Computed values

According to vdW-DF2, MnPt15 (space group Pm-3m) has a mean density of states in a window of roughly ±0.4 eV centred on E_F of 1.223 states/eV per atom, a spin polarization around the Fermi energy of 4.67 % and a largest local spin magnetic moment μ_spin of 3.774 Bohr magnetons.
According to r²SCAN, Ca1 Ge1 In2 O6 (space group No. 148) (ordered, space group R-3, 20% unlike pairs) has a configurational energy relative to the ordered R-3 structure containing 40% unlike pairs of -11.66 meV per atom.